Calculated properties

hunchunite (Au2Pb), +3.6% biaxial strain in the (110) plane
functional: r2SCAN
min. optical phonon freq. at Γ (imag. as negative): -26.60 cm^-1

FePtNi6 (P4/mmm)
functional: PBEsol
magnetic moment: 0.83 μ_B/atom

ordered Ba0.5Sr0.5ZrO3 (Pmm2), -1.5% biaxial strain in the (001) plane
functional: LAK
remark: doubtful
hole effective mass (harmonic mean over directions): 1.368 m_e

rutile TiO2 (P42/mnm), -0.5% biaxial strain in the (001) plane
functional: PBEsol
lattice strain perpendicular to the (001) planes: 0.335 %

Br1 I1 Pb1 (R3m), +2.4% biaxial strain in the (0001) plane, other dimensions held
functional: rev-vdW-DF2
calculated E_gap: 2.35 eV

C1 Si3 (R3m), -1.5% uniaxial strain along [1-100]
functional: MACE-MPA-0 (machine-learned potential)
volume per atom: 14.6 Å^3/atom

ordered Si0.5Sn0.5 (I-4m2)
functional: PET-OMAD-S (machine-learned potential)
volume per atom: 26.6 Å^3/atom

SiSSe (P3m1), on the lattice of GeSSe
functional: PET-OMat-S+D3(BJ) (machine-learned potential)
Voigt–Reuss–Hill shear modulus: 14.21 GPa
polycrystalline Young's modulus (Hill): 33.52 GPa
elastic stiffness constant C11: 110.2 GPa
elastic stiffness constant C12: 28.40 GPa
elastic stiffness constant C13: 1.08 GPa
elastic stiffness constant C33: 3.31 GPa

cubic GeTe (Fm-3m)
functional: LDA
calculated smallest direct gap: 0.160 eV

ordered CGe2.5Si2.5 (Pm)
functional: PBEsol
calculated E_gap: 0.00 eV

Br2 Ti1 (Fm-3m)
functional: PBEsol
magnetic moment: 0.67 μ_B/atom

NaCl-type AgF, -1% biaxial strain in the (110) plane
functional: PBEsol
density: 7.247 g cm⁻³
average nearest-neighbor distance: 2.415 Å
shortest center-to-vertex distance in the F coordination polyhedron: 2.415 Å
longest F bond length in the first coordination shell: 2.454 Å
lattice strain perpendicular to the (110) planes: 2.105 %
experimental value: unstrained AgF (Fm-3m): density 7.076 g/cm³ (293 K)